At the HSE06+D3 level, AlTe (aluminum monotelluride) in P6_3/mmc shows a V/N of 29 Å^3/atom.

At the r2SCAN level, Sc6Fe2Hg in Immm shows a V/N of 21 Å^3/atom.